formula	space group	method	theoretical band-gap energy [eV]
TmNiAs	F-43m	WC	0.00